Calculated properties

HSE predicts that a (0 1 0) slab of CsAuTe2Se [C2/c] (d_slab = 13.2 Å) has a calculated Eg (direct) of 1.550 eV.
r2SCAN+SOC predicts that C substituting for Cl in La5Sn3Cl [P63/mcm] (1 in 4) has a DOS within ~0.4 eV of EF of 0.647 states/eV per atom.
r2SCAN+D4 gives a neutral antimony vacancy (site 1 of 7) in InGa6Sb7 [P1] (cell size N_atoms = 28) a calculated energy separation between the highest filled and lowest empty states of 0.000 eV.
sX-LDA predicts that the (100) surface of BaSbO2Cl [Cmcm] (11.6 Å film) has a calculated band gap Eg of 2.45 eV.
HISS predicts that BaVSn2F8 [P-1] has a net magnetization of 0.25 μB per atom.
r2SCAN+SOC predicts that PdAuSnSb [P3m1] (remark: doubtful: it includes the strain energy of another functional's geometry) has a ΔEf of -0.28 eV/atom.
GGA-PBEsol predicts that TiV2Ir [F-43m] (remark: without LO-TO splitting) has a top zone-centre optical mode of 299 cm^-1.
HSE gives the (10-10) surface of CaZnO2 [P3121] (15.7 Å film) a CBM depth below vacuum of 1.87 eV.
GGA-PBEsol predicts that the (100) surface of Ca2AlF8 [C2/m] (13.1 Å film) has a surface energy per unit area of 0.59 J/m2.
GGA-PBEsol gives strontium orthogermanate [Fddd] a volume per atom of 15.8 Å³/atom.
HSE gives a (10-10) slab of In5Sn [R32] (d_slab = 6.6 Å) (remark: doubtful: it includes the strain energy of another functional's geometry) a surface energy per unit area of 0.34 J/m2.
HSE predicts that neutral hydrogen at an interstitial site in RbMnVBr6 [P312] (cell size N_atoms = 27) has a DOS within ~0.4 eV of EF of 0.103 states/eV per atom, an electron spin polarization in an energy window around EF of 100 %, a total magnetization of the cell of 22 Bohr magnetons and a maximum spin magnetic moment on a single atom of 4.644 Bohr magnetons.